Crystal & Space group & Method & Result \\
\hline
ZnZrS$_3$O$_{12}$ & R3c, No. 161 & DFT-r2SCAN & E$_{hull}$ 0.0 meV per atom; cohesive energy (E$_{coh}$) 4.83 eV/atom; mass per unit volume 2.97 g/cc \\
intermetallic Ca$_4$ScIn$_5$ & P4/mmm, No. 123 & DFT-r2SCAN & lightness (L*) 81; CIELAB a* 1; CIELAB b* 2; C* (CIELAB color) 2 \\
Ag$_6$MgBr$_8$ (silver magnesium bromide) & Fm$\bar{3}$m, No. 225 & r2SCAN+rVV10 & V/N 24.9 A^3/atom \\
MnCr4Te8 & R-3m & r2SCAN+rVV10 & 5p orbital population per Te atom (occupied states) 4.4; band center ε_5p − E$_F$ of occupied Te states -2.65 eV \\
K$_3$Na$_3$VCl$_8$ (potassium sodium vanadium chloride) & R$\bar{3}$m, No. 166 & r2SCAN+U+rVV10 & average QTAIM atomic volume of K 20.6 Å^3; average QTAIM atomic volume of Na 9.3 Å^3; average QTAIM atomic volume of V 11.8 Å^3; average QTAIM atomic volume of Cl 34.1 Å^3 \\
intermetallic UAuGa & P6$_3$/mmc, No. 194 & DFT-r2SCAN & intraband plasma frequency 2.04 eV; √⟨v_F²⟩ 2.59 ×10⁵ m/s; λ × ρ$_0$ 34.6 ×10⁻¹⁶ Ω m²; lowest plasma frequency ω$_p$ 1.61 eV; Drude plasma energy (maximum over directions) 2.71 eV; best-axis ρλ 21.5 ×10⁻¹⁶ Ω m² \\
Fe$_2$MgAsO$_4$ & C2/c, No. 15 & DFT-HSE06 & computed minimum vertical gap between the valence and conduction bands 0.24 eV \\
La3AtO7 & Cmcm & r2SCAN shifted to the HSE06 gap + spin-orbit coupling & RI at 589 nm (along a) 2.45; RI at 589 nm (along b) 2.46; refractive index n$_c$ at 589 nm 2.67 \\